First-principles data

hybrid DFT (HSE06) predicts that $\mathrm{Ge_{Zn}}$ in ilmenite-type zinc metastannate (space group R$\bar{3}$, No. 148) (1 out of 8) has a lattice parameter a of 5.319 angstrom, a c of 14.28 angstrom, a mean dopant–neighbour distance over the 6 closest atoms of 2.278 angstrom and a volume change per atom of 2.147 %.